Computed values

SiC₂N₄ (space group Pn-3m), Ge-for-N substitution, site fraction 1/16 by r2SCAN+rVV10 → net magnetic moment of the simulation cell (spin only) 1 Bohr magnetons, largest local magnetic moment (spin contribution) 0.105 Bohr magnetons
Fr₂PdBr₆ (space group Fm-3m), Co-for-Pd substitution, site fraction 1/4 by HLE16 → net magnetic moment of the simulation cell (spin only) 1.014 Bohr magnetons
Al₂Ti₂GeO₉ (space group C2/m), P-for-O substitution (site 3 of 7), site fraction 1/18 by r2SCAN+D3(BJ) (remark: doubtful) → net magnetic moment of the simulation cell (spin only) 0.500 Bohr magnetons, largest local magnetic moment (spin contribution) 0.242 Bohr magnetons
6H-BaFeO₃, neutral interstitial O, calculated in a cell of 30 atoms by hybrid DFT (HSE06) (remark: doubtful: the cells may be in different spin or electronic states, so their differences needn't come from the stated change) → net magnetic moment of the simulation cell (spin only) 20.03 Bohr magnetons, largest local magnetic moment (spin contribution) 4.028 Bohr magnetons
Ga₅As₄Sb (space group I-4), neutral interstitial As, calculated in a cell of 40 atoms by r2SCAN+D4 → net magnetic moment of the simulation cell (spin only) 1 Bohr magnetons, largest local magnetic moment (spin contribution) 0.258 Bohr magnetons
Ba₃Fe₂InO₉ (space group P-3m1), Al-for-Fe substitution, site fraction 1/4 by hybrid DFT (HSE06) → net magnetic moment of the simulation cell (spin only) 9.711 Bohr magnetons, largest local magnetic moment (spin contribution) 3.323 Bohr magnetons
Cs₂AsTe₃ (space group P2₁/c), neutral As vacancy, calculated in a cell of 24 atoms by r2SCAN+D3(BJ) → net magnetic moment of the simulation cell (spin only) 1 Bohr magnetons, largest local magnetic moment (spin contribution) 0.185 Bohr magnetons
InAl₃P₃Sb (space group R3m), Mg-for-Al substitution (next to 4 P), site fraction 1/12 by r2SCAN+D3(BJ)-ATM (remark: doubtful: the moment doesn't fit the electron count, so bands are partly filled on this k-mesh) → net magnetic moment of the simulation cell (spin only) 0.556 Bohr magnetons, largest local magnetic moment (spin contribution) 0.067 Bohr magnetons
ScAgCr2O8 (space group I-4m2), neutral Cr vacancy (site 1 of 2), 36-atom cell by DFT (LDA) (remark: doubtful: the run may have ended in a false, metastable or unconverged electronic or spin state) → net magnetic moment of the simulation cell (spin only) 0.000 Bohr magnetons, largest local magnetic moment (spin contribution) 0.000 Bohr magnetons
Ga₅Al₃Se₄S₄ (space group P3m1), Sb-for-S substitution (site 1 of 4), site fraction 1/12 by r2SCAN+D3(BJ) (remark: doubtful) → net magnetic moment of the simulation cell (spin only) 0.125 Bohr magnetons, largest local magnetic moment (spin contribution) 0.030 Bohr magnetons
Mg₃Cd₃STe₅ (space group P3m1), In-for-Cd substitution (next to 3 S and 1 Te), site fraction 1/12 by DFT (PBEsol) (remark: doubtful: the moment doesn't fit the electron count, so bands are partly filled on this k-mesh) → net magnetic moment of the simulation cell (spin only) 0.556 Bohr magnetons, largest local magnetic moment (spin contribution) 0.115 Bohr magnetons
Na₂SrSnI₆ (space group R3), neutral Na vacancy (site 1 of 2), calculated in a cell of 40 atoms by DFT (r2SCAN) → net magnetic moment of the simulation cell (spin only) 1 Bohr magnetons, largest local magnetic moment (spin contribution) 0.057 Bohr magnetons